Formula  Symmetry  System  observed  Method  Remark  Surface energy [J/m2]
CSi3  R3m  (11-20) surface, 6.7 Å film  -  Tersoff (force field)  -  1.24
VW(010) slab  Cmmm  slab thickness = 8.8 Å  -  GGA-PBE  doubtful: it includes the strain energy of another functional's geometry  2.84
Al(111) slab  -  slab thickness = 16.2 Å  Al (fcc, Fm-3m): mean surface energy 1.14 J/m²  MS2  -  0.97
In2AlPAs2  Cm  (010) surface, 4.1 Å film  -  PBE+D3(BJ)  doubtful: it includes the strain energy of another functional's geometry  0.68
Nb2C(100) slab  Pnma  slab thickness = 5.4 Å  -  GGA-PBEsol  -  3.41
trigonal BaSi2  P-3m1  (11-20) surface, 6.1 Å film  -  r²SCAN  doubtful: it includes the strain energy of another functional's geometry  0.58
Ga2InAsSb2(100) slab  I-4m2  slab thickness = 5.5 Å  -  MACE-MPA-0 (machine-learned potential)  -  0.16
YMnSi  P4/nmm  (100) surface, 7.7 Å film  -  PET-OMat-S (machine-learned potential)  -  1.48
B27 TiSi(001) slab  -  slab thickness = 5.0 Å  -  GGA-PBE  -  2.38
Ga4P2AsSb  R3m  (11-20) surface, 8.1 Å film  -  GGA-PBE  -  0.49
AgIn(100) slab  C2/m  slab thickness = 12.0 Å  -  WC  doubtful: it includes the strain energy of another functional's geometry  0.72
MnP-type ZrTe  Pnma  (010) surface, 3.8 Å film  -  PET-OMat-S (machine-learned potential)  -  0.67
WMo6(11-20) slab  R-3  slab thickness = 17.6 Å  -  GGA-PBE  doubtful: it includes the strain energy of another functional's geometry  3.13
Ta2NbC3(10-10) slab  P-3m1  slab thickness = 10.9 Å  -  GGA-PBEsol  -  3.70
MnSeO3  Pnma  (100) surface, 12.0 Å film  -  MS2  not the ground state; doubtful: it includes the strain energy of another functional's geometry  0.50
hcp Pd  P63/mmc  (10-10) surface, 4.8 Å film  Pd (fcc, Fm-3m): mean surface energy 2.1 J/m²  PET-OMat-S (machine-learned potential)  -  1.30
PbSnSe2  P4/nmm  (100) surface, 8.7 Å film  -  GGA-PBE  -  0.20
Hg2As3I(001) slab  C2/c  slab thickness = 12.5 Å  -  GGA-PBE  -  0.42
WMo2Si6  C222  (001) surface, 19.8 Å film  -  GGA-PBE  doubtful: it includes the strain energy of another functional's geometry  1.93
MnVP2(010) slab  Pmn2_1  slab thickness = 5.3 Å  -  MACE-MPA-0 (machine-learned potential)  -  2.02
Pb3SSeTe(11-20) slab  P3m1  slab thickness = 8.9 Å  -  GGA-PBE  -  0.23
HfSnO4(010) slab  Pnc2  slab thickness = 4.9 Å  -  SevenNet-l3i5 (machine-learned potential)  -  1.59
ZrN  P63/mmc  (10-10) surface, 10.9 Å film  -  DFT-LDA  -  2.59
ZrSiS(100) slab  P4/nmm  slab thickness = 5.3 Å  -  GGA-PBE  -  1.72
TiIrO4  Cmmm  (010) surface, 6.5 Å film  -  DFT-LDA  doubtful: it includes the strain energy of another functional's geometry  1.25
CoNi2Si6(100) slab  Immm  slab thickness = 5.7 Å  -  DFT-LDA  doubtful: it includes the strain energy of another functional's geometry  1.92
MnP-type PtGe(010) slab  Pnma  slab thickness = 7.4 Å  -  GGA-PBE  doubtful: it includes the strain energy of another functional's geometry  1.21
CuNiTe2(10-10) slab  P-3m1  slab thickness = 14.3 Å  -  PET-OMat-S (machine-learned potential)  -  0.36
HfTiNbN3  I4mm  (110) surface, 6.6 Å film  -  GGA-PBEsol  -  1.58
rutile TiO2(110) slab  -  slab thickness = 9.7 Å  TiO2 (rutile, P42/mnm): mean surface energy 2.2 J/m² (calorimetry)  SevenNet-l3i5+D3(BJ) (machine-learned potential)  -  1.10
TiZnTe4  P2/m  (100) surface, 17.7 Å film  -  r2SCAN+SOC  doubtful: it includes the strain energy of another functional's geometry  0.01
YScIn2N4(010) slab  C2/m  slab thickness = 6.7 Å  -  PET-OMAD-S (machine-learned potential)  -  1.94